Simulation summary

Formula & Space group & System & Functional & Cell parameter a [Å] & Lattice parameter c [Å] & Mean dopant-site bond length (CN = 12) [Å] & Volume change per atom [%] \\
\hline
Au3Zn & P-6m2 & Cd substituting for Zn, 1 in 9 & DFT-r2SCAN & 2.959 & 8.954 & 2.873 & 0.948 \\